r2SCAN+rVV10 run on CsSrMnS₄ (space group P2₁/m) finished: magnetic moment per atom = 0.3 μB per atom
DFT (r2SCAN) run on CeZnIn (space group P6₃/mmc) finished: magnetic moment per atom = 0.0 μB per atom
DFT (r2SCAN) run on cubic Laves phase YbFe₂ finished: magnetic moment per atom = 0.0 μB per atom
DFT (r2SCAN) run on MnHf₄S₈ (space group R3̄m) finished: magnetic moment per atom = 0.0 μB per atom
r2SCAN+U run on Fe₂(OH)₃Cl (iron(II) hydroxychloride) (space group C2/m) finished: magnetic moment per atom = 0.0 μB per atom
r2SCAN+rVV10 run on Rb₂CoTe₂ (space group Ibam) finished: magnetic moment per atom = 0.0 μB per atom
DFT (r2SCAN) run on LaTcO₄Cl (space group C2/m) finished: magnetic moment per atom = 0.0 μB per atom
DFT (r2SCAN) run on BaPuAu2Sn2 (space group P-3m1) finished: magnetic moment per atom = 0.0 μB per atom
DFT (r2SCAN) run on KGd(BH₄)₄ (space group P2₁/c) finished: magnetic moment per atom = 0.3 μB per atom
DFT (r2SCAN) run on Zr₂Fe (space group Pnma) finished: magnetic moment per atom = 0.0 μB per atom
DFT (r2SCAN) run on Yb₃Pd₄Ge₄ (space group Immm) finished: magnetic moment per atom = 0.1 μB per atom
DFT (r2SCAN) run on TaFeCoZn (space group F4̄3m) finished: magnetic moment per atom = 0.0 μB per atom